## Ti3C2N [Immm, No. 71]
r2SCAN results
magnetic moment: 0.00 Bohr magnetons per atom

## Ga15AuSe40 [P1, No. 1]
r²SCAN+rVV10 results
magnetic moment: 0.00 Bohr magnetons per atom

## GdSbI6 [C2]
r²SCAN+rVV10 results
ρ_calc: 5.08 g cm⁻³
energy above the lowest-energy combination of other phases: 4 meV/atom
cohesive energy per atom: 2.95 eV per atom

## Ag5Cu [P4/mmm, No. 123]
r2SCAN results
volume: 16.3 Å3/atom